We ran r2SCAN+rVV10 on TeClF5 (tellurium chloride pentafluoride) (P1, No. 1) and found that its magnetic moment is 0.00 μ_B/atom.

When Pt6Ni10SiTe31 (P3m1, No. 156) is calculated with r2SCAN, the magnetic moment is 0.00 μ_B/atom.

When Ca3MgSnTe5 (R-3m) is calculated with r2SCAN, the magnetic moment is 0.00 μ_B/atom.

We ran r2SCAN+U on Mn2Ca2O5 (Pbam, No. 55) and found that its magnetic moment is 0.00 μ_B/atom.

When Ca2CrO4 (Pbam) is calculated with HSE06 (remark: the magnetic order is undecided), the magnetic moment is 0.29 μ_B/atom.

We ran r2SCAN on AgPN2 (I-42d) and found that its magnetic moment is 0.00 μ_B/atom.

We ran r2SCAN on AlGaZnTa (Pmmm, No. 47) and found that its magnetic moment is 0.00 μ_B/atom.

We ran rev-vdW-DF2 on BiYSeS2 (R3m, No. 160) and found that its magnetic moment is 0.00 μ_B/atom.

When RbSeS (P-1, No. 2) is calculated with r2SCAN+rVV10, the magnetic moment is 0.00 μ_B/atom.

When YGaTe (P4/nmm) is calculated with r2SCAN+rVV10, the magnetic moment is 0.00 μ_B/atom.

When AgBiCr4O14 (I4) is calculated with r2SCAN, the magnetic moment is 0.00 μ_B/atom.

We ran HSE06 on NaSc7V7O32Cl (Fmm2, No. 42) and found that its magnetic moment is 0.00 μ_B/atom.

We ran r2SCAN on LiMnScWO6 (R3) and found that its magnetic moment is 0.00 μ_B/atom.

We ran r2SCAN on Hf3Sc2KB8O2 (R-3m, No. 166) and found that its magnetic moment is 0.00 μ_B/atom.

We ran r2SCAN on Fe4NdB (P6/mmm, No. 191) (remark: 4f moments left out) and found that its magnetic moment is 1.42 μ_B/atom.

We ran r2SCAN on TiNb2B6 (R-3m) and found that its magnetic moment is 0.00 μ_B/atom.

When Zn2La2O5 (Ima2, No. 46) is calculated with r2SCAN, the magnetic moment is 0.00 μ_B/atom.

We ran r2SCAN on Sn2InNi20B6 (Fm-3m, No. 225) and found that its magnetic moment is 0.00 μ_B/atom.

When Zn6Sc2SrLi (R3m, No. 160) is calculated with r2SCAN+rVV10, the magnetic moment is 0.00 μ_B/atom.

We ran r2SCAN+rVV10 on Ta4TeS7 (P3m1) and found that its magnetic moment is 0.00 μ_B/atom.

When ordered CaTe0.5Se0.5 (R-3m, No. 166) is calculated with r2SCAN+rVV10, the magnetic moment is 0.00 μ_B/atom.

When Mo2Mg2C (P-3m1, No. 164) is calculated with r2SCAN, the magnetic moment is 0.00 μ_B/atom.

When Sn (tin) (Cmcm, No. 63) is calculated with r2SCAN+rVV10, the magnetic moment is 0.00 μ_B/atom.

We ran r2SCAN on BeCa2N2 (I4/mmm, No. 139) and found that its magnetic moment is 0.00 μ_B/atom.

We ran r2SCAN+rVV10 on HgSe (mercury selenide) (P-3m1, No. 164) and found that its magnetic moment is 0.00 μ_B/atom.

When InNiSc (Pmma, No. 51) is calculated with r2SCAN, the magnetic moment is 0.00 μ_B/atom.

We ran r2SCAN on YNi5Si2 (Immm) and found that its magnetic moment is 0.00 μ_B/atom.

We ran r2SCAN+rVV10 on Nb2GdO6 (P-1, No. 2) and found that its magnetic moment is 0.00 μ_B/atom.

When ordered LiMgSb0.5As0.5 (I-42d, No. 122) is calculated with r2SCAN+rVV10, the magnetic moment is 0.00 μ_B/atom.

When Hf3Cd2S8 (P4332, No. 212) is calculated with r2SCAN+rVV10, the magnetic moment is 0.00 μ_B/atom.

When ZnY2Se4 (Fd-3m, No. 227) is calculated with r2SCAN, the magnetic moment is 0.00 μ_B/atom.

When Li4NiSn4O12 (P21) is calculated with r2SCAN, the magnetic moment is 0.00 μ_B/atom.